First-principles data

[HSE06] Sc2In2P3F3 in C2, -3% uniaxial strain along [010]: longest distance from P to its first shell of neighbours = 2.686 Å, mean transverse strain = 1.334 %
[r2SCAN] ordered In0.5GaAl0.5PN in P2, #3, +2% axial strain in the [010] direction: longest distance from P to its first shell of neighbours = 2.436 Å, mean transverse strain = -0.669 %
[r2SCAN] ordered In0.125Al0.875As0.875P0.125 in Cm, #8, (100) plane strained biaxially by +1.5%: longest distance from P to its first shell of neighbours = 2.561 Å, strain normal to the (100) plane = -0.729 %
[r²SCAN+D3(BJ)] B4NP2As in Pmm2, #25, 1 GPa: longest distance from P to its first shell of neighbours = 2.009 Å, change in volume = -3.320 %
[r²SCAN+D3(BJ)] C20H20F6O4PS12 in P-1, #2, 3 GPa: longest distance from P to its first shell of neighbours = 1.622 Å, change in volume = -12.88 %
[HSE06] AlGa4NP4 in P1, #1, (001) plane strained biaxially by -0.8%: longest distance from P to its first shell of neighbours = 2.371 Å, strain normal to the (001) plane = 0.584 %
[r2SCAN] In3PAs2 in Imm2, +0.8% biaxial strain in the (001) plane: longest distance from P to its first shell of neighbours = 2.585 Å, strain normal to the (001) plane = -0.876 %
[r2SCAN] In5PAs4 in Imm2, +0.75% biaxial strain in the (100) plane: longest distance from P to its first shell of neighbours = 2.589 Å, strain normal to the (100) plane = -0.495 %
[PBEsol] Ga3In3P2Sb4 in Cm, #8, (001) plane strained biaxially by +1.5%: longest distance from P to its first shell of neighbours = 2.661 Å, strain normal to the (001) plane = -0.820 %
[HSE06] BaAu2P4 in Fddd, #70, 2 GPa: longest distance from P to its first shell of neighbours = 2.354 Å, change in volume = -4.985 %
[r2SCAN] ordered YP0.2As0.8 in Immm, #71: longest distance from P to its first shell of neighbours = 2.899 Å
[HSE06] InGa5P2As4 in Pm, #6, (001) plane strained biaxially by +1.2%: longest distance from P to its first shell of neighbours = 2.549 Å, strain normal to the (001) plane = -0.539 %
[PBEsol] Li5PS4Cl2 in Amm2, #38, -1.5% axial strain in the [010] direction: longest distance from P to its first shell of neighbours = 2.056 Å, mean transverse strain = 0.445 %
[r²SCAN+D3(BJ)] Po3AsP in P2/c, #13, (100) plane strained biaxially by +2.25%: longest distance from P to its first shell of neighbours = 3.251 Å
[PBEsol] ordered In0.5Al0.5P0.5As0.5 in Pmm2, #25, 3 GPa: longest distance from P to its first shell of neighbours = 2.511 Å, change in volume = -3.863 %
[PBEsol] ordered In0.25Al0.75P in Amm2, #38: longest distance from P to its first shell of neighbours = 2.511 Å
[HSE06] ZnSnAsP in I2_12_12_1, #24: longest distance from P to its first shell of neighbours = 2.532 Å
[r2SCAN] ordered GaP0.2As0.8 in Imm2, #44: longest distance from P to its first shell of neighbours = 2.393 Å
[r2SCAN] Ni8As2P in C2/m, #12, (001) plane strained biaxially by -0.8%: longest distance from P to its first shell of neighbours = 2.283 Å, strain normal to the (001) plane = 0.991 %
[r2SCAN] Ba4RhP in C2/m, -0.8% biaxial strain in the (001) plane: longest distance from P to its first shell of neighbours = 3.143 Å, strain normal to the (001) plane = 0.482 %
[r2SCAN] ordered Sc2P0.5As0.5Bi in P2/m, #10, (010) plane strained biaxially by -3%: longest distance from P to its first shell of neighbours = 2.714 Å, strain normal to the (010) plane = 2.260 %
[r2SCAN] Ag3P11 in Cm, #8 (remark: doubtful: the result may have an error that comes from the set-up or the analysis): longest distance from P to its first shell of neighbours = 2.563 Å
[r2SCAN] Na6AsPS8 in Pm, #6, -1% axial strain in the [001] direction: longest distance from P to its first shell of neighbours = 2.047 Å, mean transverse strain = 0.474 %
[r2SCAN] Al8N2P4SbAs in Amm2, -0.75% uniaxial strain along [001]: longest distance from P to its first shell of neighbours = 2.370 Å, mean transverse strain = 0.252 %
[r2SCAN] Al6PSb5 in Pmmm, #47, 6 GPa: longest distance from P to its first shell of neighbours = 2.569 Å, change in volume = -8.000 %
[r2SCAN] MoP2 in Cmc2_1, #36: longest distance from P to its first shell of neighbours = 2.160 Å
[r2SCAN] InAl5P6 in C222: longest distance from P to its first shell of neighbours = 2.525 Å
[r2SCAN] In5GaP4Sb2 in Pmm2, #25: longest distance from P to its first shell of neighbours = 2.582 Å
[r2SCAN] NbP2 in C2/m, #12, (001) plane strained biaxially by +2%: longest distance from P to its first shell of neighbours = 2.989 Å, strain normal to the (001) plane = -1.495 %
[HSE06] ordered BaGeAs0.5P1.5 in C2, #5, +1.6% axial strain in the [001] direction: longest distance from P to its first shell of neighbours = 2.337 Å, mean transverse strain = -0.493 %
[HSE06] α-CdP2, 1 GPa: longest distance from P to its first shell of neighbours = 2.192 Å, change in volume = -1.545 %
[HSE06+D3] C2H8FN4O4P in Cc, #9, -1.6% axial strain in the [001] direction: longest distance from P to its first shell of neighbours = 1.572 Å, mean transverse strain = 0.318 %